Computed values

| Crystal | Space group | System | Theory | Result |
|---|---|---|---|---|
| Ga3BNP3 | Cm | on the lattice of Ga3BNAs3 | MACE-MPA-0 (machine-learned potential) | lowest zone-center optical phonon frequency (negative if imaginary) 54.97 1/cm |
| BaPd2Zn | R-3m | - | HSEsol | V/N 23 Å³/atom |